Calculated properties

## HfZrSSe3 (Cm), nanosheet, 1 layer
r2SCAN+rVV10 results
ionization energy: 6.06 eV

## HfGeO4 (P4/nbm), (100)-oriented surface, 7.6 Å film
PBEsol results
ionization energy: 7.52 eV

## InAl2As2Sb (I-4m2), (100) surface, 4.2 Å film
LDA results
ionization energy: 5.25 eV

## cotunnite PbCl2 (Pnma), (001)-oriented surface, 5.0 Å film
r2SCAN results
ionization energy: 7.65 eV

## SnPtS3Se (Cm), nanosheet, 1 layer
r2SCAN-L results
remark: doubtful
ionization energy: 6.28 eV

## PbSnSe2 (lead tin selenide) (P4/nmm), (001)-oriented surface, 12.1 Å film
mBEEF results
ionization energy: 4.04 eV

## Cd4HgS2Se3 (R3m), (11-20)-oriented surface, 6.4 Å film
HSE06 results
ionization energy: 6.17 eV

## Zr6PS9Te2, nanosheet, far pair
optPBE-vdW results
remark: doubtful
ionization energy: 5.89 eV

## VOF3, nanosheet
r2SCAN+D3(BJ)-ATM results
ionization energy: 10.26 eV

## Rb2NaRhCl6 (P-3m1), (10-10) surface, 6.0 Å film
mBEEF results
ionization energy: 5.88 eV

## InGaSe3 (indium gallium selenide) (Cmc2_1), nanosheet, 1 layer
r2SCAN+D3(BJ) results
ionization energy: 6.44 eV

## ZnWO4 (zinc tungsten oxide), (001)-cut slab, about 8 Å thick ({101} on the underlying tetragonal axes), with S for the outermost O
PBEsol results
ionization energy: 6.64 eV

## Ga2NP (Pmc21), (110) surface, 12.1 Å film
HISS results
ionization energy: 6.03 eV

## W4MoS6Te4 (Cm), sheet, 2 layers
r2SCAN+D3(BJ) results
remark: doubtful
ionization energy: 4.38 eV

## CdHg4SSe4 (I-4m2), (100)-oriented surface, 8.6 Å film
HSE06 results
ionization energy: 5.96 eV

## LiAuC2 (lithium gold carbide) (P-6m2), (11-20)-oriented surface, 5.6 Å film
LDA results
ionization energy: 5.97 eV

## YCuS2 (P3m1), (11-20) surface, 7.7 Å film
MS1 results
ionization energy: 4.45 eV

## Ag3AsSe4 (Pmn2_1), (100)-oriented surface, 15.9 Å film
revTPSS results
ionization energy: 5.11 eV

## CdHgTe2 (cadmium mercury telluride) (Pnma), (001)-oriented surface, 12.1 Å film
PBEsol results
ionization energy: 4.81 eV

## Li2PbF6 (lithium lead fluoride) (P-31m), (11-20)-oriented surface, 5.0 Å film
PBEsol results
ionization energy: 8.70 eV

## InAl2NAs2 (P3m1), (11-20) surface, 9.6 Å film
TASK results
ionization energy: 5.44 eV

## Fr2Se (Fm-3m), (110) surface, 6.0 Å film
GAM results
ionization energy: 2.77 eV

## Li2PdI6 (lithium palladium iodide), nanosheet
TM results
ionization energy: 6.24 eV

## CsLiPbSe2, (001) film, about 10 Å thick (on the ordered crystal's own axes), with Tl for the outermost Cs
HSE12 results
ionization energy: 5.12 eV

## intermetallic LiBaBi (P4/nmm), (100)-oriented surface, 12.4 Å film
WC results
ionization energy: 2.40 eV

## AsSe2 (C2/m), sheet, 3 layers
HSE06+D3 results
ionization energy: 5.11 eV

## MgZn2SSe2 (Imm2), (010)-oriented surface, 10.0 Å film
N12 results
ionization energy: 5.65 eV

## Mg3BN3 (P6_3/m), (0001)-oriented surface, 6.7 Å film
PBEsol results
ionization energy: 4.89 eV

## TlHBr2, (100)-cut slab, about 7 Å thick (on the ordered crystal's own axes)
LDA results
ionization energy: 6.28 eV

## ilmenite-type NaMnCl3, (10-11)-oriented surface, 10.8 Å film
LDA results
ionization energy: 5.39 eV

## Ga3Al2P2Sb3 (R3m), (11-20)-oriented surface, 8.3 Å film
vdW-DF2 results
ionization energy: 5.20 eV

## intermetallic BaCaSn, (001)-cut slab, about 10 Å thick, with Sr for the outermost Ba
MVS results
ionization energy: 2.75 eV